P₃Se₄ (R3̄m, no. 166) | LDA (remark: doubtful: it includes the strain energy of another functional's geometry) | formation energy from the elements: 0.09 eV atom⁻¹
Pt₃ZrO (Pm3̄m, no. 221) | r²SCAN | formation energy from the elements: -0.15 eV atom⁻¹
BaMgCo₅P₂ (P4/mmm, no. 123) | PBEsol | formation energy from the elements: -0.36 eV atom⁻¹
Pb3CdSe4 (Amm2) | rev-vdW-DF2 | formation energy from the elements: -0.48 eV atom⁻¹